Computed values

| compound | system | method | remark | result |
|---|---|---|---|---|
| a-SiO₂ slab with 4.1 surface OH per nm² | reaction O-H* + Ti(NMe2)4 → O-Ti(NMe2)3* + HNMe2 (Ti(NMe2)4 = tetrakis(dimethylamido)titanium) at a full inhibitor layer of acetic acid (bound by AcOH + OH* → C2H3O2* + H2O; 3.4 per nm²), less one molecule per cell,, in-plane cell area 1.45 nm² | ωB97M-V//r2SCAN+rVV10 | not checked against measurements; one patch of a glass that a learned potential made; the slab has a lower form | reaction energy from the separated reactants to the adsorbed products -1.78 eV |
| formation of SiH₂* and Me-amd* from SiH₂N(C(CH₃)(NCH₃))(CH₃)* on the Si-terminated (011) facet of RhSi in the MnP structure (indexed with b < a < c) | Me-amd: N,N'-dimethylacetamidinate | rev-vdW-DF2 | not checked against measurements | reaction energy with each species adsorbed separately 0.17 eV |
| reaction Mo(EtCp)* + O* → Mo(cyclo[C(CH2CH2)CHCHCHCH])* + OH* on Mo(110) | - | RPBE//rev-vdW-DF2 | this method puts whole depositions too far uphill | reaction energy with each species adsorbed separately 0.98 eV |
| CH₂CHCHC* dissociation to CHCHCHC* + H* at the (101̄1) surface of ruthenium | - | rev-vdW-DF2 | not checked against measurements | reaction energy with each species adsorbed separately -0.44 eV |
| reaction Ti(NH3)(Cp)* → Ti(NH3)* + (Cp)* on N/Ti-terminated TiN(100) | - | optB88-vdW//rev-vdW-DF2 | this method puts whole depositions too far uphill | reaction energy with each species adsorbed separately 1.62 eV |
| bare Pt(111) surface | reaction Ru(chd)(CO)3 → C9H7O3Ru* + H* (by C-H scission; Ru(chd)(CO)3 = tricarbonyl(1,3-cyclohexadiene)ruthenium), in-plane cell area 1.07 nm² | RPBE//r2SCAN+rVV10 | not checked against measurements; its electronic state is in doubt; other bonds change too | ΔEr for forming the adsorbed products from the non-interacting reactants, with the surface annealed -0.32 eV |
| hydroxylated In₂O₃ (bixbyite) (111), 3.4 bridging OH/nm^2 | reaction O-H* + O-ZnEt* → (O)2Zn* + C2H6 (later ligand exchange; following O-H* + ZnEt2 → O-ZnEt* + C2H6; the grafted Zn is bonded to one O and one OH of the surface), in-plane supercell area 1.78 nm² | ωB97M-V//r2SCAN+rVV10 | not checked against measurements | reaction energy to separated products at the most favorable site found 1.34 eV |
| the reaction CN* → C* + N* on Si-terminated tetragonal WSi2(112) | - | RPBE//rev-vdW-DF2 | not checked against measurements; the surface itself rearranges | reaction energy with each species adsorbed separately 0.25 eV |
| the reaction Mo(OH)Cl4* + H* → MoCl4* + H2O* on Si-terminated Mo3Si(110) | - | r2SCAN+rVV10//rev-vdW-DF2 | this method puts whole depositions too far uphill | reaction energy with each species adsorbed separately 0.36 eV |
| a-Ta₂O₅ slab with 4.7 surface OH per nm² | reaction SiMe2(NMe2)2 → SiC6H18N2(H)* (in which the surface's O-H bond parts, with what it took from the surface in brackets; SiMe2(NMe2)2 = bis(dimethylamino)dimethylsilane), in-plane cell area 1.27 nm² | r2SCAN+rVV10 | not checked against measurements; one patch of a glass that a learned potential made; the slab has a lower form | reaction energy from the separated reactants to the adsorbed products -1.58 eV |
| the reaction SiH* → H* + Si* on Si-terminated C54-TiSi2(111) | - | r2SCAN+rVV10//rev-vdW-DF2 | not checked against measurements; the surface itself rearranges | reaction energy with each species adsorbed separately -0.13 eV |
| SiCl₂I(ads) → SiClI(ads) + Cl(ads) on Si-terminated NbSi₂(101̄2) | - | r2SCAN+rVV10//rev-vdW-DF2 | not checked against measurements | reaction energy with each species adsorbed separately -0.40 eV |
| SiO(a) → O(a) + Si(a) dissociation step on the Ir(211) facet | - | RPBE//rev-vdW-DF2 | not checked against measurements | reaction energy with each species adsorbed separately -0.02 eV |
| formation of iPr-amd* and SiH₃* from SiH₃N(C(CH₃)(NCH(CH₃)₂))(CH(CH₃)₂)* on the NiSi₂(111) surface terminated by Si atoms | iPr-amd: N,N'-diisopropylacetamidinate | rev-vdW-DF2 | not checked against measurements | reaction energy with each species adsorbed separately -1.09 eV |
| fluorinated β-Ga₂O₃(010) with 11.6 F/nm² | ligand transfer F* + AlCl(CH3)2 → CH3* + AlFCl(CH3), which hands CH3 to a top Ga atom (originally bonded to 3 F and 2 O; already with 1 CH3 in place of as many F), 1.37 nm² slab cell | ωB97M-V//r2SCAN+rVV10 | not checked against measurements; the ligand ends on another atom; the surface is metastable, as it has a lower form | reaction energy from the separated reactants to the separated products -1.30 eV |
| a-Si₃N₄ with 4.3 NH₂/nm² and 4.3 NH/nm² | reaction N-H* + MoCl5 → N-MoCl4* + HCl, in-plane cell area 1.16 nm² | optB88-vdW//r2SCAN+rVV10 | not checked against measurements; its edge-sharing tetrahedra may be unusually reactive; one patch of a glass that a learned potential made; the adsorbed by-product has given its proton to another atom; the slab has a lower form | reaction energy from the separated reactants to the adsorbed products -1.11 eV; energy required to desorb the gaseous product 0.40 eV |
| the reaction Ta(CH3)(NH3)Cl2* → Ta(CH3)(NH2)Cl2* + H* on N-terminated ε-TaN(10-11) | - | r2SCAN+rVV10//rev-vdW-DF2 | this method puts whole depositions too far uphill | reaction energy with each species adsorbed separately -1.52 eV |
| a-HfO₂ slab with 6.7 surface OH per nm² | reaction O-[C4H12NSi]* + Hf(NEtMe)4 → O-Hf(NEtMe)3* + [C4H12NSi]NEtMe (Hf(NEtMe)4 = tetrakis(ethylmethylamido)hafnium) at a full inhibitor layer of bis(dimethylamino)dimethylsilane (bound by SiMe2(NMe2)2 + H* → SiC4H12N* + C2H7N; 1.7 per nm²), in-plane cell area 1.19 nm² | optB88-vdW//r2SCAN+rVV10 | not checked against measurements; one patch of a glass that a learned potential made; other bonds change too | reaction energy from the separated reactants to the adsorbed products -0.15 eV; reaction energy from the separated reactants to the separated products -0.68 eV |
| CH₃N(CH)CH₃(ads) → CH₃N(CH)CH₂(ads) + H(ads) on Ni-terminated δ-Ni₂Si(100) (axes b < a < c) | - | optB88-vdW//rev-vdW-DF2 | not checked against measurements | reaction energy with each species adsorbed separately 0.20 eV |
| conversion of surface-bound TiCpCl3 and AlH(CH₃)₂ into surface-bound TiCpCl2 and AlH(CH₃)₂Cl on aluminum-terminated Al₃Ti(110) | - | RPBE//rev-vdW-DF2 | this method puts whole depositions too far uphill | reaction energy with each species adsorbed separately -0.37 eV |
| otherwise H-covered Ge(001)-2×1 | reaction GeH2(g) → GeH2* (addition to dangling bonds; the Ge atom bridges the two sites) at the two atoms of one dimer (bare Ge and bare Ge), 2.56 nm² cell | HSE06-D3(BJ)//r2SCAN+rVV10 with a ωB97M-V cluster correction | not checked against measurements | product energy referenced to the separated reactants -2.41 eV |
| hydroxylated monoclinic ZrO2(-111), with 4.5 bridging OH per nm² | reaction O-[C3H9Si]* + HfCl4 → O-HfCl3* + [C3H9Si]Cl at a full inhibitor layer of (dimethylamino)trimethylsilane (bound by SiMe3(NMe2) + H* → SiC3H9* + C2H7N; 3.0 per nm²), 1.33 nm² cell | HSE06-D3(BJ)//r2SCAN+rVV10 | not checked against measurements | reaction energy from the separated reactants to the adsorbed products -1.03 eV; reaction energy from the separated reactants to the separated products -1.20 eV |
| the reaction HCO* → CH* + O* on Co(0001) | - | optB88-vdW//rev-vdW-DF2 | not checked against measurements | reaction energy with each species adsorbed separately -0.83 eV |
| BN(a) → B(a) + N(a) dissociation step on the Al-terminated RuAl(100) facet | - | r2SCAN+rVV10//rev-vdW-DF2 | not checked against measurements | reaction energy with each species adsorbed separately 1.71 eV |
| Cu2O(100) with 5.6 bridging OH per nm² (a model of copper's native oxide) | reaction Ru(acac)2(CO)2 → Ru(acac)2(CO)* + CO (Ru(acac)2(CO)2 = bis(acetylacetonato)dicarbonylruthenium), 1.43 nm² cell | r2SCAN+rVV10 | not checked against measurements | reaction energy from the separated reactants to the adsorbed products -0.04 eV; reaction energy from the separated reactants to the separated products 0.14 eV; energy required to desorb the gaseous product 0.18 eV |
| reaction Al(CH3CH(CH2)CH3)2(CH2CHCH2)* → Al(CH3CH(CH2)CH3)2* + CH2CHCH2* on Al/Rh-terminated RhAl(110) | - | optB88-vdW//rev-vdW-DF2 | this method puts whole depositions too far uphill; a bond is so stretched that an adsorbate may be little more than its pieces | reaction energy with each species adsorbed separately -0.49 eV |
| I loss from SiIOH* to give SiOH* and I* on the Si-terminated (101̄1) facet of hexagonal-phase MoSi₂ | - | RPBE//rev-vdW-DF2 | not checked against measurements; the surface itself rearranges | reaction energy with each species adsorbed separately -0.45 eV |
| dissociation of adsorbed Mo(NH)Br₃ into adsorbed Mo(NH)Br₂ and Br on Mo/N-terminated β-Mo₂N(001) | - | rev-vdW-DF2 | this method puts whole depositions too far uphill; the program warned about an electronic state | reaction energy with each species adsorbed separately -0.03 eV |
| scission of surface-bound AlH₂(CH₂CHCH₂) into surface-bound AlH₂ and CH₂CHCH₂ on the Al/Co termination of CoAl(110) | - | r2SCAN+rVV10//rev-vdW-DF2 | this method puts whole depositions too far uphill; the slab's lower magnetic state isn't used | reaction energy with each species adsorbed separately -0.23 eV |
| reaction Me-amd* → CH3CNCH3* + CH3N* on Si-terminated IrSi(011) (axes b < a < c) | Me-amd: N,N'-dimethylacetamidinate | optB88-vdW//rev-vdW-DF2 | not checked against measurements | reaction energy with each species adsorbed separately 0.63 eV |
| reaction TaH2(Cp)* → TaH2* + (Cp)* on Si-terminated TaSi2(10-12) | - | optB88-vdW//rev-vdW-DF2 | this method puts whole depositions too far uphill; the surface itself rearranges | reaction energy with each species adsorbed separately 1.95 eV |
| AlN(0001) with a mixed 3:1 NH₂:NH₃ termination, one group on every top Al atom | reaction NH2* + EtOH → OEt* + NH3 (EtOH = ethanol), in-plane cell area 1.00 nm² | optB88-vdW//r2SCAN+rVV10 | not checked against measurements; the gaseous product is hardly bound there; the polar slab has an unscreened field | reaction energy from the separated reactants to the adsorbed products 2.41 eV |